First-principles data

At the PET-OMAD-S (machine-learned potential) level, hexagonal InTaScC (P63mc, hexagonal) (-1.6% biaxial strain parallel to (0001)) shows a volume per atom of 15.9 A^3/atom.